[rev-vdW-DF2] H2 on CO-precovered Mo(110) (12.5 CO/nm²), slab area 1.12 × 10⁻¹⁴ cm² per cell (remark: a rough estimate, and no saddle): energy to press the molecule through the layer, relative to the gas = 1.17 eV
[rev-vdW-DF2] adsorbed WO2Cl2 on tetragonal WSi2(112) (Si termination, 5.6 I/nm² preadsorbed), slab area 1.24 × 10⁻¹⁴ cm² per cell (remark: may include a further rebuilding of the surface; a rough estimate, and no saddle; the path's top lies elsewhere): energy to press the molecule through the layer, relative to the gas = 0.56 eV
[r2SCAN+rVV10//rev-vdW-DF2] TiI4 adsorbate on the Al termination of Al3Ti(110) with an existing CH3CH(CH2)CH3 adlayer (3.6 CH3CH(CH2)CH3 nm⁻²), slab area 1.4 × 10⁻¹⁴ cm² per cell (remark: a rough estimate, and no saddle; the path's top lies elsewhere): energy to press the molecule through the layer, relative to the gas = 0.95 eV
[optB88-vdW//rev-vdW-DF2] H2 adsorbed on Ru(0001) with an F precoverage of 11.8 nm⁻², slab area 1.02 × 10⁻¹⁴ cm² per cell (remark: a rough estimate, and no saddle): energy to press the molecule through the layer, relative to the gas = 0.25 eV